First-principles data

Q: What does r2SCAN meta-GGA give for Sr substituting for Ca in Ca2YCu4Ge4 (C2/m) (1 in 6)?
A: The substitution energy is 0.57 eV.

Q: What does HSE06 hybrid DFT give for Ag substituting for Sn in ilmenite-type ZnSnO3 (R-3) (1 in 8) (remark: doubtful: it includes the strain energy of another functional's geometry)?
A: The substitution energy is 7.69 eV.

Q: What does DFT (PBEsol) give for Co substituting for Pt in PtCu3 (Pm-3m) (1 in 8)?
A: The substitution energy is 1.37 eV.

Q: What does r2SCAN-L give for a Sb_Fe center (next to 8 Fe) in D03 Fe₃Ge (1 in 24) (remark: doubtful: it includes the strain energy of another functional's geometry)?
A: The substitution energy is 2.89 eV.

Task: estimate the r2SCAN meta-GGA result for a Li_Cu center in CaCuY₂ (P4/mmm, No. 123) (1 in 8).
Answer: substitution energy 0.77 eV

Q: What does HSE06 hybrid DFT give for a Ga_Si center (next to 2 Si) in Si₄Y₃ (Cmcm, No. 63) (1 in 16) (remark: doubtful: it includes the strain energy of another functional's geometry)?
A: The substitution energy is 0.45 eV.

Q: What does SOGGA give for a Re_Hf center in rock-salt CHf (Fm3̄m, No. 225) (1 in 16)?
A: The substitution energy is 3.13 eV.

Task: estimate the r2SCAN meta-GGA result for a Ga_Zn center (site 1 of 2) in MgZn₄ (C2/m, No. 12) (1 in 24).
Answer: substitution energy -0.06 eV